Computed values

With rev-vdW-DF2, we obtain for surface decomposition of MoF3* to MoF2* + F* on the Si termination of tetragonal-phase MoSi2(112) (remark: this method puts whole depositions too far uphill; the surface itself rearranges) an energy of reaction with all species adsorbed separately of -0.35 eV.
With PBE0-D3(BJ)//ωB97X-D3(BJ), we obtain for the splitting of a free CFBr molecule into neutral CF and Br fragments (remark: not checked against measurements) a bond strength (BDE, 0 K) of 2.76 eV.
With DFT-r2SCAN, we obtain for a Ga atom (bonded to 4 O; 3.24 Å from the defect) at interstitial H (charge -1; as H on metal; nearest metals Ga at 1.6 Å, Ga at 2.3 Å, In at 2.5 Å, Ga at 3.0 Å and Ga at 3.2 Å) in amorphous InGaZnO4 (cooled at 270 K/ps) (remark: not checked against measurements; a learned potential made the glass; usually not the lowest form at this charge; without the cell's charged background, about 0.2 eV higher per unit of positive charge; with the core hole its sign may differ) an initial-state Ga 1s core-level binding energy shift relative to the Ga average in the defect-free film of -0.01 eV and a Ga 1s BE shift (initial state only, same atom, defective minus pristine) of -0.28 eV.
Calculations on a 5-layer stack of WS2 in AbA BcB CbC AcA CaC stacking (stacking written from the bottom layer up, anion sites capitalized) with DFT (LDA) (remark: not checked against measurements) yield a vdW gap d_vdW between layers 1 and 2 from the bottom (atomic plane to atomic plane) of 2.936 Å, a vdW gap d_vdW between layers 2 and 3 from the bottom (atomic plane to atomic plane) of 2.951 Å, a vdW gap d_vdW between layers 3 and 4 from the bottom (atomic plane to atomic plane) of 2.942 Å and a vdW gap d_vdW between layers 4 and 5 from the bottom (atomic plane to atomic plane) of 2.949 Å.